Calculations on a C atom (in C4H13N2Zr; bonded to 3 H and N; C-N 1.45 Å; one of 3 alike) of the adsorbed product of the step O-Zr(NMe2)3* → O-ZrH(NMe2)2* + MeN=CH2 (earlier: Zr(NMe2)4 binds at O-H and loses NMe2 as HNMe2) on (101) face of alpha-cristobalite SiO2 carrying 4.9 hydroxyls per square nanometre as single silanols (adsorbed at a surface density of 0.61 × 10¹⁴ per cm²) with r²SCAN+rVV10 (remark: the product may have lower forms) yield a shortest bond length C-H of 1.09 Å, a longest bond length C-H of 1.10 Å and a height above the adsorbate-free surface's top heavy atom of 4.0 Å.